Relaxed structures from a DFT study of the aqueous cleavage of the Si-O bond of Si(GeH3)3-OH (a cluster model of SiGe) by HF with H3O⁺; 3 further explicit waters, its parts already together

They can include metastable forms and fragments. Learned potentials proposed many of the starting structures.

The reactants' complex (1 F, 3 Ge, 20 H, 5 O and 1 Si atoms, charge +1, singlet), relaxed in B3LYP-D4 in a continuum of water:
30
pbc="F F F"
Ge 0.359 1.492 1.593
Si -0.672 1.038 -0.526
Ge -3.052 1.191 -0.327
Ge 0.157 2.551 -2.189
O -0.322 -0.547 -1.011
F 1.899 -2.529 1.588
O 2.145 -0.722 -2.076
O -0.489 -2.49 0.651
O -2.175 -1.757 2.427
O 3.177 -0.906 0.42
H 0.094 0.349 2.594
H 1.89 1.66 1.454
H -0.203 2.801 2.186
H -3.449 2.653 -0.043
H -3.588 0.322 0.832
H -3.744 0.732 -1.627
H -0.555 2.341 -3.542
H 1.671 2.336 -2.402
H -0.07 4.007 -1.735
H 0.557 -0.674 -1.459
H 2.47 -1.79 1.067
H -0.457 -1.728 -0.038
H 2.36 0.098 -2.552
H 2.358 -1.445 -2.689
H -1.166 -2.218 1.378
H 0.427 -2.534 1.064
H -2.881 -2.409 2.565
H -2.627 -0.963 2.091
H 3.043 -0.031 0.823
H 2.843 -0.826 -0.513

The products' complex (1 F, 3 Ge, 20 H, 5 O and 1 Si atoms, charge +1, singlet), relaxed in B3LYP-D4 in a continuum of water:
30
pbc="F F F"
Ge -0.739 -3.325 0.344
Si -1.532 -1.415 -0.871
Ge 0.157 -0.292 -2.149
Ge -3.067 -0.002 0.313
O 0.155 -0.425 1.304
F -2.506 -2.058 -2.066
O 2.878 1.972 0.604
O 2.845 -0.79 0.917
O 0.365 2.109 1.088
O -1.104 3.099 -0.795
H -1.323 -4.615 -0.275
H 0.799 -3.42 0.287
H -1.167 -3.267 1.824
H 1.336 0.218 -1.309
H -0.464 0.912 -2.896
H 0.7 -1.265 -3.22
H -4.2 -0.872 0.903
H -2.421 0.794 1.458
H -3.711 0.993 -0.677
H -0.139 -0.737 2.174
H -0.839 4.006 -1.017
H 2.985 0.993 0.661
H 1.362 2.153 0.844
H 3.131 2.207 -0.303
H 3.05 -1.319 0.129
H 3.393 -1.165 1.625
H 0.174 1.102 1.19
H 1.107 -0.68 1.227
H -0.19 2.481 0.318
H -1.037 2.606 -1.63

The reactants' complex (1 F, 3 Ge, 20 H, 5 O and 1 Si atoms, charge +1, singlet), relaxed in B3LYP-D4 in a continuum of water:
30
pbc="F F F"
Ge -1.585 0.437 -2.565
Si -0.073 0.304 -0.713
Ge 0.001 -1.862 0.31
Ge -0.036 2.19 0.762
O 1.506 0.426 -1.507
F -2.638 0.445 0.398
O -2.9 -0.367 2.66
O 1.966 -0.978 -3.555
O 3.586 0.89 -0.152
O -0.534 -0.59 3.935
H -2.574 -0.742 -2.533
H -2.377 1.757 -2.527
H -0.788 0.376 -3.885
H 0.565 -2.862 -0.723
H -1.384 -2.347 0.768
H 0.953 -1.853 1.526
H -0.422 1.78 2.193
H 1.388 2.789 0.79
H -1.014 3.272 0.268
H 2.369 0.597 -0.952
H 0.082 -1.118 3.401
H 1.713 -0.16 -2.341
H -2.739 0.089 1.347
H -3.31 -1.247 2.662
H 1.978 -1.927 -3.344
H 1.215 -0.865 -4.163
H 3.377 1.607 0.471
H 3.838 0.135 0.406
H -0.141 0.299 3.943
H -2.022 -0.476 3.119

An intermediate (1 F, 3 Ge, 20 H, 5 O and 1 Si atoms, charge +1, singlet), relaxed in B3LYP-D4 in a continuum of water:
30
pbc="F F F"
Ge 1.687 -0.47 -2.686
Si 0.5 0.216 -0.723
Ge 0.906 -0.907 1.356
Ge -1.374 1.688 -0.961
O -0.899 -1.343 -1.172
F 1.663 1.54 -0.366
O -0.754 2.274 2.763
O 0.345 -3.71 -1.467
O 1.352 3.027 1.672
O -2.858 -1.498 0.678
H 2.783 -1.501 -2.335
H 0.758 -1.113 -3.736
H 2.384 0.746 -3.333
H 2.089 -0.272 2.121
H -0.332 -0.838 2.281
H 1.224 -2.402 1.136
H -2.114 1.449 -2.295
H -2.401 1.484 0.177
H -0.921 3.164 -0.915
H -0.481 -2.24 -1.283
H -1.63 -1.448 -0.504
H -1.498 2.369 2.143
H -0.713 1.323 2.961
H 2.095 2.894 2.289
H 0.977 -3.76 -0.731
H 0.902 -3.671 -2.262
H 1.519 2.45 0.86
H 0.455 2.692 2.143
H -2.393 -1.523 1.53
H -3.271 -0.619 0.658
